Relaxed structures from a DFT study of Zr on C's site in SiC (P63mc)

They can include metastable forms and reference structures, such as a clean host or a free molecule. Learned potentials proposed many of the starting structures, and made any amorphous part.

A periodic cell (C47Si48Zr, charge +2), relaxed in HSE06 with forces of up to 0.15 eV/Å left:
96
Lattice="0 0 10.0772 9.2335 5.3309 0 0 10.6619 0" pbc="T T T"
Si 4.618 2.667 0.021
Si 3.084 5.331 0.024
Si 6.157 5.317 0.033
Si 1.56 7.989 0.019
Si 4.62 7.984 0.021
Si 7.697 8.02 0.019
Si 6.158 10.669 0.025
Si 9.224 10.672 0.021
Si 7.682 13.336 0.033
Zr 0.538 10.963 1.205
C 1.471 2.602 1.883
C 4.587 2.649 1.9
C 3.061 5.287 1.901
C 6.137 5.326 1.909
C 1.544 7.92 1.912
C 4.585 7.981 1.901
C 7.629 8.043 1.911
C 2.991 10.634 1.884
C 9.205 10.643 1.901
C 6.108 10.671 1.901
C 7.68 13.312 1.909
Si 3.052 1.762 2.542
Si 1.507 4.42 2.515
Si 4.609 4.423 2.528
Si 3.079 7.047 2.533
Si 6.12 7.097 2.534
Si 4.582 9.758 2.516
Si 7.642 9.807 2.533
Si 6.134 12.442 2.528
Si 9.205 12.415 2.535
Si 7.771 15.147 2.503
Si 9.093 7.293 2.788
Si 1.635 9.56 2.797
C 3.059 1.767 4.43
C 1.534 4.445 4.407
C 4.611 4.432 4.419
C 7.697 4.444 4.444
C 3.079 7.091 4.427
C 6.15 7.107 4.431
C 4.617 9.768 4.407
C 7.68 9.784 4.427
C 6.143 12.44 4.419
C 9.23 12.435 4.431
C 9.213 7.154 4.603
C 1.569 9.733 4.609
Si 4.614 2.664 5.044
Si 3.08 5.318 5.043
Si 6.145 5.323 5.025
Si 4.611 7.993 5.044
Si 6.146 10.671 5.043
Si 9.227 10.659 5.044
Si 7.682 13.322 5.026
Si 1.555 2.705 5.066
Si 9.219 5.323 5.051
Si 1.549 7.931 5.095
Si 7.644 8.038 5.092
Si 3.121 10.656 5.068
C 1.556 2.714 6.928
C 4.619 2.667 6.937
C 3.076 5.326 6.936
C 6.12 5.323 6.919
C 4.611 7.997 6.936
C 3.129 10.653 6.928
C 6.151 10.663 6.936
C 9.231 10.657 6.936
C 7.67 13.3 6.919
C 9.226 5.327 7.043
C 1.56 7.946 6.958
C 7.661 8.04 6.956
Si 1.678 0.969 7.458
Si 7.55 6.299 7.505
Si 9.23 14.052 7.505
Si 3.103 3.571 7.575
Si 6.151 3.551 7.572
Si 1.543 6.179 7.591
Si 4.594 6.223 7.574
Si 3.087 8.873 7.571
Si 6.123 8.909 7.591
Si 9.228 8.898 7.57
Si 7.687 11.529 7.574
Si 4.645 11.564 7.576
Si 9.227 5.33 8.942
C 1.605 0.927 9.311
C 7.693 6.233 9.435
C 0.01 8.879 9.436
C 3.09 3.562 9.466
C 6.159 3.556 9.466
C 1.539 6.215 9.48
C 4.625 6.217 9.466
C 3.084 8.877 9.458
C 6.151 8.888 9.479
C 9.229 8.894 9.458
C 4.63 11.558 9.466
C 7.696 11.559 9.466
Si 1.54 2.706 10.04
Si 3.114 10.644 10.041

A periodic cell (C47Si48Zr, charge +4, net moment 2 μB), relaxed in HSE06 with forces of up to 0.39 eV/Å left:
96
Lattice="0 0 10.0772 9.2335 5.3309 0 0 10.6619 0" pbc="T T T"
Si 3.098 5.342 0.011
Si 6.153 5.305 0.011
Si 0.006 5.354 0.008
Si 1.569 7.984 0.016
Si 4.621 7.985 0.02
Si 3.098 10.637 0.003
Si 6.154 10.669 0.011
Si 4.631 13.316 0.02
Si 7.682 13.32 0.018
Zr 0.073 0.677 1.147
C 1.51 2.624 1.893
C 0.001 5.313 1.895
C 3.103 5.314 1.89
C 6.185 5.324 1.901
C 1.546 7.949 1.902
C 7.73 7.94 1.892
C 4.626 7.981 1.902
C 6.136 10.64 1.89
C 3.031 10.659 1.897
C 4.614 13.308 1.902
C 7.699 13.296 1.904
Si 4.631 4.417 2.535
Si 1.563 4.489 2.524
Si 0 7.083 2.536
Si 3.097 7.08 2.534
Si 4.607 9.751 2.531
Si 7.674 9.813 2.525
Si 6.148 12.418 2.534
Si 6.146 7.086 2.555
Si 1.553 9.671 2.61
Si 3.092 12.423 2.557
Si 7.689 15.035 2.595
Si 0 2.311 2.926
C 1.544 4.437 4.413
C 4.622 4.43 4.418
C 0.004 7.095 4.423
C 3.09 7.095 4.418
C 6.165 7.1 4.439
C 4.62 9.762 4.415
C 7.699 9.764 4.415
C 3.078 12.432 4.439
C 6.155 12.426 4.417
C 1.546 9.755 4.48
C 7.696 15.089 4.473
C 0.006 1.815 4.629
Si 0.005 5.328 5.049
Si 3.095 5.327 5.044
Si 6.141 5.32 5.045
Si 1.554 7.955 5.043
Si 4.614 7.991 5.049
Si 0.004 10.633 5.049
Si 3.105 10.651 5.044
Si 6.15 10.658 5.043
Si 7.691 13.29 5.04
Si 1.607 2.704 5.113
Si 7.637 8.032 5.116
Si 4.632 13.322 5.05
C 0.007 5.325 6.933
C 3.091 5.323 6.932
C 6.133 5.317 6.927
C 1.576 7.951 6.92
C 4.618 7.992 6.937
C 3.118 10.648 6.924
C 6.157 10.654 6.932
C 4.63 13.322 6.938
C 7.672 13.284 6.919
C 1.572 2.706 6.965
C 7.676 8.034 6.969
C 0.007 10.647 7.034
Si 7.569 6.287 7.496
Si 0.008 8.682 7.48
Si 1.683 11.621 7.487
Si 0.008 3.574 7.566
Si 3.127 3.575 7.58
Si 1.558 6.183 7.573
Si 4.605 6.223 7.571
Si 3.091 8.871 7.569
Si 6.123 8.905 7.583
Si 7.691 11.516 7.573
Si 4.645 11.553 7.571
Si 6.158 14.202 7.571
Si 0.008 10.579 8.914
C 1.549 0.903 9.403
C 7.716 6.223 9.425
C 0.012 8.844 9.428
C 0.008 3.574 9.454
C 3.11 3.564 9.472
C 1.554 6.217 9.466
C 4.641 6.218 9.464
C 3.084 8.88 9.462
C 6.148 8.89 9.473
C 4.614 11.548 9.465
C 7.697 11.551 9.466
C 6.167 14.211 9.463
Si 1.562 2.74 10.029
Si 7.693 8.054 10.038

A periodic cell (C47Si48Zr, charge +4), relaxed in DD-RSH-CAM with forces of up to 0.20 eV/Å left:
96
Lattice="0 0 10.0772 9.2335 5.3309 0 0 10.6619 0" pbc="T T T"
Si 1.535 2.688 0.022
Si 4.599 2.655 0.014
Si 0.009 5.336 0.022
Si 3.063 5.339 0.018
Si 4.625 8.002 0.021
Si 3.095 10.648 0.022
Si 6.155 10.644 0.018
Zr 8.679 15.671 1.05
C 1.585 2.69 1.913
C 4.637 2.677 1.897
C 0.02 5.348 1.905
C 6.206 5.324 1.892
C 3.079 5.371 1.898
C 7.753 7.901 1.891
C 4.641 8.005 1.904
C 1.485 8.097 1.892
C 6.189 10.641 1.897
C 3.12 10.691 1.913
C 7.713 13.373 1.892
Si 3.118 1.801 2.546
Si 4.601 4.448 2.524
Si 1.56 4.478 2.542
Si 3.094 7.148 2.537
Si 4.657 9.774 2.542
Si 7.738 9.765 2.537
Si 6.151 12.422 2.524
Si 0.003 7.121 2.554
Si 6.169 7.104 2.554
Si 0.117 1.841 2.654
Si 1.655 9.84 2.657
Si 7.421 14.945 2.896
C 3.091 1.785 4.433
C 4.614 4.447 4.415
C 1.545 4.455 4.425
C 3.083 7.12 4.417
C 6.164 7.102 4.438
C 4.63 9.773 4.424
C 7.708 9.772 4.417
C 6.158 12.434 4.415
C 9.232 12.449 4.439
C 0.021 1.786 4.5
C 1.558 9.787 4.502
C 7.657 4.421 4.657
Si 3.077 5.342 5.046
Si 1.554 7.98 5.05
Si 7.688 8.017 5.049
Si 6.166 10.655 5.046
Si 0.016 0.009 5.075
Si 1.578 2.698 5.059
Si 4.626 2.67 5.051
Si 0.009 5.329 5.053
Si 6.091 5.351 5.107
Si 4.62 8.005 5.053
Si 3.125 10.679 5.059
Si 7.68 13.26 5.108
C 1.564 2.713 6.933
C 4.62 2.667 6.938
C 0.006 5.328 6.941
C 3.079 5.34 6.936
C 1.567 7.975 6.927
C 4.617 8.003 6.941
C 7.69 8.031 6.927
C 3.132 10.659 6.933
C 6.165 10.658 6.936
C 0.011 0.006 7.03
C 6.1 5.33 6.962
C 7.666 13.279 6.962
Si 1.716 0.99 7.492
Si 7.553 6.3 7.484
Si 0 8.722 7.484
Si 6.139 3.543 7.568
Si 0.009 3.566 7.574
Si 3.106 3.584 7.581
Si 1.546 6.2 7.576
Si 4.579 6.242 7.585
Si 3.094 8.886 7.574
Si 6.143 8.9 7.575
Si 7.696 11.505 7.586
Si 4.657 11.559 7.58
Si 0.058 0.034 8.888
C 1.559 0.9 9.449
C 7.675 6.215 9.387
C 9.22 14.201 9.386
C 6.138 3.543 9.454
C 0.008 3.556 9.467
C 3.076 3.559 9.474
C 1.534 6.236 9.472
C 4.598 6.231 9.475
C 3.084 8.89 9.467
C 6.167 8.873 9.471
C 4.62 11.545 9.473
C 7.695 11.527 9.476
Si 6.09 5.306 10.042
Si 7.641 13.282 10.043
Si 1.559 8.007 10.07
Si 7.714 8.009 10.07

A periodic cell (C47Si48Zr, charge +3, net moment 1 μB), relaxed in DD-RSH-CAM with forces of up to 0.35 eV/Å left:
96
Lattice="0 0 10.0772 9.2335 5.3309 0 0 10.6619 0" pbc="T T T"
Si 1.526 2.688 0.004
Si 4.608 2.674 0.023
Si 3.077 5.324 0.021
Si 6.14 5.318 0.023
Si 4.63 7.987 0.014
Si 7.697 8.019 0.022
Si 6.164 10.666 0.021
Si 9.222 10.666 0.023
Si 7.667 13.328 0.008
Zr 0.551 10.375 1.089
C 1.512 2.635 1.899
C 4.593 2.672 1.905
C 3.045 5.333 1.898
C 6.117 5.347 1.907
C 1.507 8.048 1.897
C 4.594 8.005 1.898
C 7.654 8.021 1.908
C 3.026 10.657 1.897
C 6.14 10.681 1.9
C 9.216 10.673 1.905
C 7.695 13.349 1.9
Si 3.062 1.786 2.55
Si 1.512 4.446 2.531
Si 4.583 4.447 2.535
Si 3.074 7.098 2.523
Si 6.124 7.12 2.535
Si 4.624 9.773 2.522
Si 7.671 9.798 2.537
Si 9.211 12.444 2.548
Si 6.132 12.455 2.533
Si 7.631 4.475 2.594
Si 9.157 7.153 2.608
Si 1.807 9.619 2.917
C 3.068 1.771 4.438
C 1.528 4.446 4.417
C 4.602 4.441 4.422
C 3.072 7.104 4.417
C 6.144 7.113 4.425
C 4.617 9.776 4.415
C 7.688 9.785 4.423
C 6.144 12.444 4.419
C 9.232 12.448 4.438
C 7.679 4.447 4.477
C 9.219 7.116 4.484
C 1.579 9.75 4.678
Si 1.541 2.687 5.041
Si 4.614 2.672 5.049
Si 3.07 5.325 5.044
Si 6.12 5.34 5.04
Si 4.61 7.999 5.046
Si 7.666 8.023 5.043
Si 6.155 10.671 5.045
Si 9.226 10.66 5.049
Si 7.676 13.315 5.04
Si 9.214 5.339 5.064
Si 1.551 7.928 5.113
Si 3.144 10.684 5.112
C 1.544 2.704 6.921
C 4.615 2.672 6.94
C 3.068 5.33 6.936
C 6.103 5.327 6.921
C 4.61 8 6.935
C 7.67 8.043 6.922
C 6.152 10.67 6.936
C 9.227 10.659 6.939
C 7.664 13.304 6.922
C 9.217 5.339 7.041
C 1.561 7.949 6.968
C 3.132 10.665 6.966
Si 1.675 0.974 7.489
Si 7.523 6.319 7.489
Si 9.227 14.059 7.492
Si 3.092 3.571 7.574
Si 6.142 3.556 7.572
Si 1.537 6.178 7.59
Si 4.582 6.228 7.576
Si 3.092 8.877 7.572
Si 6.13 8.912 7.576
Si 9.226 8.896 7.572
Si 7.687 11.531 7.574
Si 4.654 11.574 7.589
Si 9.175 5.367 8.922
C 7.663 6.241 9.433
C 0.002 8.869 9.394
C 1.563 11.562 9.383
C 3.072 3.551 9.467
C 6.151 3.559 9.464
C 1.536 6.205 9.479
C 4.614 6.216 9.469
C 3.094 8.877 9.458
C 6.158 8.891 9.469
C 9.229 8.889 9.464
C 4.634 11.564 9.478
C 7.696 11.558 9.467
Si 3.131 10.644 10.049
Si 1.577 7.967 10.052

A periodic cell (C47Si48Zr, charge +2), relaxed in DD-RSH-CAM with forces of up to 0.23 eV/Å left:
96
Lattice="0 0 10.0772 9.2335 5.3309 0 0 10.6619 0" pbc="T T T"
Si 4.609 2.677 0.025
Si 3.076 5.338 0.022
Si 6.149 5.321 0.029
Si 4.623 7.986 0.015
Si 7.689 8.027 0.024
Si 6.159 10.668 0.026
Si 9.223 10.672 0.025
Si 7.666 13.326 0.032
Zr 0.574 10.589 1.153
C 1.512 2.627 1.887
C 4.588 2.663 1.903
C 3.053 5.325 1.898
C 6.139 5.33 1.905
C 1.503 8.026 1.907
C 4.591 7.986 1.898
C 7.634 8.048 1.907
C 3.046 10.643 1.901
C 6.123 10.665 1.902
C 9.218 10.659 1.905
C 7.653 13.275 1.91
Si 3.061 1.775 2.544
Si 1.516 4.432 2.522
Si 4.603 4.439 2.531
Si 3.07 7.089 2.526
Si 6.132 7.102 2.529
Si 4.62 9.755 2.521
Si 7.66 9.803 2.536
Si 6.12 12.428 2.534
Si 9.195 12.431 2.543
Si 7.721 15.084 2.526
Si 9.128 7.18 2.629
Si 1.759 9.616 2.899
C 1.531 4.442 4.412
C 4.605 4.436 4.421
C 3.071 7.101 4.423
C 6.147 7.107 4.424
C 4.622 9.769 4.417
C 7.686 9.786 4.425
C 3.066 12.428 4.435
C 6.14 12.436 4.425
C 9.232 12.441 4.438
C 9.215 7.125 4.507
C 7.689 15.098 4.46
C 1.583 9.743 4.67
Si 1.539 2.687 5.041
Si 4.614 2.668 5.048
Si 3.073 5.321 5.042
Si 6.137 5.326 5.025
Si 4.613 7.993 5.045
Si 7.664 8.025 5.049
Si 6.155 10.668 5.048
Si 9.228 10.658 5.047
Si 7.677 13.317 5.035
Si 9.213 5.332 5.051
Si 1.547 7.93 5.115
Si 3.142 10.672 5.102
C 1.546 2.707 6.917
C 4.615 2.672 6.94
C 3.067 5.333 6.936
C 6.112 5.326 6.915
C 4.611 7.997 6.935
C 7.667 8.042 6.926
C 6.15 10.669 6.939
C 9.23 10.66 6.94
C 7.666 13.304 6.925
C 9.219 5.338 7.048
C 1.554 7.953 6.972
C 3.136 10.662 6.953
Si 1.674 0.97 7.472
Si 7.534 6.315 7.493
Si 9.222 14.069 7.509
Si 3.092 3.574 7.57
Si 6.146 3.556 7.574
Si 1.536 6.186 7.597
Si 4.588 6.224 7.572
Si 3.09 8.877 7.572
Si 6.13 8.911 7.579
Si 9.225 8.897 7.568
Si 7.687 11.53 7.575
Si 4.65 11.573 7.588
Si 9.184 5.374 8.951
C 1.588 0.921 9.339
C 7.659 6.258 9.424
C 9.221 14.219 9.424
C 3.078 3.564 9.463
C 6.152 3.561 9.466
C 1.532 6.225 9.486
C 4.616 6.218 9.464
C 3.091 8.879 9.455
C 6.149 8.896 9.469
C 9.227 8.894 9.461
C 4.632 11.567 9.476
C 7.694 11.555 9.465
Si 3.128 10.642 10.049
Si 1.534 2.699 10.065
Si 1.557 8.006 10.076

A periodic cell (C47Si48Zr, charge +1, net moment 1 μB), relaxed in DD-RSH-CAM with forces of up to 0.41 eV/Å left:
96
Lattice="0 0 10.0772 9.2335 5.3309 0 0 10.6619 0" pbc="T T T"
Si 4.615 2.665 0.024
Si 3.083 5.329 0.027
Si 6.16 5.319 0.037
Si 1.561 7.996 0.034
Si 4.622 7.982 0.023
Si 7.705 8.017 0.034
Si 6.155 10.668 0.028
Si 9.223 10.675 0.023
Si 7.686 13.338 0.037
Zr 0.547 10.973 1.167
C 1.484 2.614 1.888
C 4.588 2.65 1.902
C 3.063 5.279 1.904
C 6.134 5.327 1.912
C 1.556 7.894 1.922
C 4.584 7.977 1.904
C 7.613 8.064 1.922
C 3.006 10.64 1.888
C 9.201 10.644 1.904
C 6.102 10.676 1.904
C 7.681 13.31 1.913
Si 3.045 1.759 2.541
Si 1.505 4.413 2.511
Si 4.608 4.422 2.527
Si 7.782 4.493 2.493
Si 3.081 7.038 2.535
Si 6.12 7.101 2.534
Si 4.574 9.76 2.511
Si 7.635 9.812 2.535
Si 6.133 12.443 2.527
Si 9.21 12.412 2.534
Si 9.088 7.267 2.757
Si 1.603 9.569 2.76
C 3.058 1.766 4.432
C 1.533 4.449 4.406
C 4.611 4.431 4.421
C 7.699 4.445 4.442
C 3.084 7.088 4.429
C 6.151 7.107 4.432
C 4.619 9.765 4.406
C 7.68 9.789 4.429
C 6.142 12.44 4.421
C 9.23 12.436 4.433
C 9.211 7.157 4.591
C 1.571 9.73 4.593
Si 4.612 2.663 5.044
Si 3.079 5.319 5.044
Si 6.147 5.322 5.023
Si 9.226 5.327 5.042
Si 4.613 7.992 5.045
Si 6.146 10.669 5.044
Si 9.227 10.661 5.045
Si 7.683 13.325 5.024
Si 1.549 2.705 5.058
Si 1.553 7.937 5.087
Si 7.65 8.038 5.087
Si 3.117 10.652 5.059
C 1.555 2.715 6.922
C 4.619 2.667 6.937
C 3.076 5.324 6.938
C 6.121 5.323 6.918
C 4.612 7.996 6.938
C 3.129 10.651 6.922
C 6.149 10.663 6.938
C 9.231 10.659 6.938
C 7.67 13.301 6.918
C 1.562 7.945 6.953
C 7.661 8.042 6.952
C 9.224 5.326 7.051
Si 1.676 0.968 7.457
Si 7.553 6.302 7.512
Si 0.001 8.721 7.512
Si 3.1 3.568 7.58
Si 6.152 3.552 7.575
Si 1.544 6.182 7.597
Si 4.596 6.222 7.576
Si 3.085 8.873 7.572
Si 6.125 8.908 7.597
Si 9.227 8.897 7.572
Si 7.686 11.531 7.576
Si 4.641 11.563 7.58
Si 9.228 5.328 8.971
C 1.62 0.936 9.297
C 7.683 6.243 9.432
C 0.014 8.863 9.432
C 3.087 3.56 9.468
C 6.16 3.557 9.469
C 1.542 6.216 9.485
C 4.625 6.213 9.467
C 3.089 8.872 9.459
C 6.154 8.89 9.484
C 9.227 8.902 9.459
C 4.626 11.556 9.468
C 7.693 11.561 9.468
Si 1.532 2.701 10.052
Si 3.105 10.639 10.052

A periodic cell (C47Si48Zr), relaxed in DD-RSH-CAM with forces of up to 0.25 eV/Å left:
96
Lattice="0 0 10.0772 9.2335 5.3309 0 0 10.6619 0" pbc="T T T"
Si 4.612 2.663 0.008
Si 3.07 5.318 0.012
Si 6.127 5.33 0
Si 4.61 7.981 0.007
Si 6.141 10.661 0.013
Si 9.217 10.663 0.007
Si 7.68 13.303 0
Zr 0.815 0.471 1.586
C 1.542 2.714 1.907
C 4.617 2.666 1.889
C 3.102 5.294 1.892
C 6.172 5.337 1.879
C 1.581 7.86 1.863
C 4.619 7.987 1.89
C 7.596 8.101 1.862
C 3.122 10.64 1.907
C 6.134 10.701 1.893
C 9.228 10.668 1.89
C 7.708 13.336 1.88
Si 4.643 4.436 2.512
Si 1.544 4.462 2.529
Si 3.119 7.038 2.51
Si 6.149 7.101 2.512
Si 4.635 9.768 2.529
Si 7.655 9.844 2.51
Si 9.224 12.436 2.513
Si 6.162 12.465 2.512
Si 7.832 15.182 2.453
Si 3.1 1.789 2.564
Si 9.107 7.588 2.771
Si 1.888 9.426 2.772
C 3.073 1.774 4.445
C 4.62 4.436 4.404
C 7.7 4.445 4.398
C 1.549 4.457 4.424
C 0.008 7.114 4.412
C 3.094 7.093 4.408
C 6.166 7.11 4.411
C 4.635 9.774 4.425
C 7.69 9.793 4.408
C 6.153 12.444 4.404
C 9.23 7.168 4.553
C 1.591 9.738 4.555
Si 4.626 2.67 5.043
Si 0.002 5.339 5.037
Si 3.093 5.324 5.043
Si 6.165 5.319 5.009
Si 4.625 7.993 5.037
Si 6.159 10.677 5.043
Si 7.689 13.34 5.009
Si 9.226 15.987 5.015
Si 1.556 2.699 5.091
Si 1.561 7.946 5.084
Si 7.663 8.039 5.083
Si 3.117 10.659 5.092
C 4.614 2.663 6.931
C 3.076 5.317 6.932
C 6.129 5.32 6.891
C 9.216 5.32 6.918
C 1.553 7.955 6.937
C 4.61 7.99 6.926
C 7.666 8.028 6.936
C 6.144 10.666 6.931
C 9.226 10.658 6.926
C 7.673 13.309 6.891
C 1.543 2.672 6.959
C 3.086 10.661 6.959
Si 6.155 3.552 7.548
Si 7.638 6.24 7.481
Si 1.534 11.547 7.544
Si 9.224 14.155 7.481
Si 3.085 3.549 7.575
Si 1.537 6.19 7.573
Si 4.608 6.212 7.557
Si 3.076 8.873 7.561
Si 6.13 8.896 7.572
Si 9.223 8.888 7.561
Si 7.685 11.545 7.557
Si 4.617 11.557 7.575
C 7.584 6.263 9.342
C 9.215 14.098 9.342
C 1.525 0.88 9.409
C 6.152 3.551 9.448
C 4.593 6.21 9.45
C 7.675 11.534 9.45
C 3.077 3.545 9.464
C 1.533 6.193 9.458
C 3.071 8.868 9.452
C 6.13 8.893 9.458
C 9.215 8.887 9.452
C 4.609 11.554 9.464
Si 9.069 5.236 9.645
Si 1.52 2.684 10.056
Si 1.536 7.974 10.06
Si 7.672 8.005 10.059
Si 3.085 10.636 10.056

A periodic cell (C47Si48Zr, charge -1, net moment 1 μB), relaxed in DD-RSH-CAM with forces of up to 0.22 eV/Å left:
96
Lattice="0 0 10.0772 9.2335 5.3309 0 0 10.6619 0" pbc="T T T"
Si 4.607 2.671 0.008
Si 3.067 5.336 0.006
Si 6.145 10.688 0.006
Si 9.219 10.671 0.005
Si 7.693 13.369 0.014
C 4.686 7.973 1.839
Zr 0.399 9.787 1.813
C 3.062 10.689 1.83
C 1.54 2.684 1.874
C 3.05 5.295 1.884
C 6.001 5.352 1.874
C 1.6 7.831 1.867
C 7.701 7.975 1.871
C 9.212 10.642 1.887
C 6.17 10.666 1.886
C 4.621 13.305 1.894
C 7.721 13.358 1.912
Si 0.009 1.656 2.462
Si 3.048 1.765 2.499
Si 1.516 4.432 2.507
Si 4.544 4.415 2.513
Si 0.01 7.061 2.547
Si 3.164 7.056 2.534
Si 6.167 7.104 2.494
Si 4.636 9.74 2.518
Si 7.689 9.745 2.506
Si 6.17 12.441 2.527
Si 7.416 4.487 2.638
Si 2.434 9.255 2.907
C 3.058 1.778 4.402
C 4.582 4.433 4.409
C 1.517 4.45 4.401
C 3.08 7.075 4.442
C 6.148 7.104 4.399
C 9.215 7.124 4.41
C 1.517 9.747 4.441
C 4.642 9.794 4.429
C 7.684 9.778 4.401
C 6.147 12.44 4.423
C 9.212 12.438 4.438
C 7.601 4.432 4.504
Si 1.51 2.675 5.008
Si 4.601 2.663 5.032
Si 9.187 5.346 4.988
Si 4.617 8.003 5.031
Si 7.691 8.005 5.011
Si 9.217 10.655 5.038
Si 3.055 5.309 5.052
Si 6.092 5.337 5.063
Si 1.522 7.961 5.089
Si 3.09 10.682 5.058
Si 6.168 10.674 5.052
Si 7.667 13.33 5.072
C 1.531 2.697 6.889
C 4.609 2.674 6.924
C 3.06 5.33 6.934
C 6.107 5.344 6.927
C 9.216 5.349 6.9
C 4.614 8.01 6.92
C 7.679 8.028 6.891
C 3.081 10.671 6.919
C 6.16 10.686 6.938
C 9.218 10.672 6.928
C 1.531 7.996 6.957
C 7.694 13.342 6.96
Si 1.542 0.927 7.488
Si 7.646 6.257 7.487
Si 9.223 8.894 7.545
Si 3.069 3.56 7.558
Si 6.144 3.569 7.565
Si 1.526 6.211 7.566
Si 4.588 6.236 7.564
Si 0.001 8.915 7.58
Si 3.079 8.894 7.553
Si 6.152 8.907 7.551
Si 4.617 11.565 7.563
Si 7.693 11.568 7.582
C 1.567 0.965 9.336
C 7.587 6.304 9.341
C 3.082 3.573 9.448
C 1.527 6.208 9.444
C 4.587 6.235 9.444
C 3.087 8.895 9.438
C 6.15 8.928 9.437
C 9.224 8.899 9.442
C 4.608 11.567 9.448
C 6.148 3.576 9.461
C 0.015 8.93 9.485
C 7.694 11.582 9.47
Si 9.169 5.545 9.854
Si 3.041 10.678 10.048
Si 1.543 2.69 10.071
Si 6.126 5.354 10.07
Si 1.575 7.975 10.057
Si 4.634 8.008 10.062
Si 7.669 8.029 10.067

A periodic cell (C47Si48Zr, charge -2), relaxed in DD-RSH-CAM with forces of up to 0.32 eV/Å left:
96
Lattice="0 0 10.0772 9.2335 5.3309 0 0 10.6619 0" pbc="T T T"
Si 4.61 2.67 0.008
Si 3.071 5.341 0.008
Si 6.147 5.354 0.003
Si 6.144 10.69 0.007
Si 9.223 10.68 0.008
Si 7.7 13.381 0.023
C 4.688 7.97 1.838
Zr 0.416 9.773 1.825
C 3.072 10.7 1.821
C 1.539 2.688 1.871
C 3.056 5.295 1.886
C 6.012 5.348 1.886
C 1.598 7.812 1.86
C 7.702 7.974 1.872
C 9.211 10.646 1.89
C 6.166 10.66 1.887
C 4.622 13.307 1.895
C 7.704 13.345 1.912
Si 0.009 1.638 2.452
Si 3.047 1.766 2.491
Si 1.515 4.436 2.502
Si 4.552 4.417 2.514
Si 0.002 7.079 2.549
Si 3.161 7.061 2.532
Si 6.169 7.099 2.493
Si 4.624 9.736 2.519
Si 7.689 9.744 2.503
Si 6.171 12.438 2.526
Si 7.457 4.488 2.637
Si 2.42 9.267 2.898
C 3.053 1.777 4.399
C 4.573 4.432 4.412
C 1.511 4.452 4.398
C 3.074 7.076 4.441
C 6.144 7.101 4.401
C 9.21 7.122 4.407
C 1.508 9.741 4.449
C 4.639 9.792 4.432
C 7.68 9.774 4.401
C 6.137 12.435 4.424
C 9.2 12.432 4.442
C 7.58 4.427 4.514
Si 1.503 2.675 5
Si 4.596 2.661 5.032
Si 9.177 5.334 4.975
Si 4.614 8.001 5.03
Si 7.69 8 5.01
Si 9.211 10.655 5.039
Si 3.05 5.311 5.051
Si 6.086 5.333 5.07
Si 1.51 7.961 5.086
Si 3.082 10.678 5.054
Si 6.164 10.672 5.052
Si 7.657 13.329 5.072
C 1.531 2.703 6.878
C 4.609 2.676 6.924
C 3.06 5.333 6.934
C 6.107 5.348 6.934
C 9.215 5.351 6.89
C 4.615 8.009 6.918
C 7.679 8.026 6.892
C 3.082 10.671 6.914
C 6.16 10.685 6.938
C 9.218 10.671 6.929
C 1.532 7.994 6.954
C 7.692 13.341 6.957
Si 1.539 0.931 7.479
Si 7.654 6.255 7.498
Si 9.224 8.894 7.545
Si 3.068 3.561 7.558
Si 6.146 3.572 7.569
Si 1.526 6.214 7.571
Si 4.591 6.237 7.57
Si 0.002 8.918 7.581
Si 3.078 8.894 7.551
Si 6.153 8.906 7.552
Si 4.616 11.565 7.566
Si 7.694 11.57 7.586
C 1.574 0.984 9.31
C 7.612 6.3 9.349
C 3.087 3.578 9.447
C 1.534 6.215 9.446
C 4.598 6.236 9.449
C 3.094 8.896 9.429
C 6.155 8.926 9.438
C 9.227 8.905 9.442
C 4.606 11.565 9.445
C 6.151 3.58 9.463
C 0.011 8.923 9.465
C 7.696 11.584 9.472
Si 9.207 5.531 9.891
Si 1.547 2.692 10.066
Si 1.57 8 10.063
Si 4.634 8.011 10.061
Si 7.677 8.024 10.067
Si 3.015 10.678 10.054
